First-principles data

Within vdW-DF-cx, YNiIn [C2/m] is found to have a density of states within about 0.2 eV of the Fermi energy of 0.657 states/eV per atom.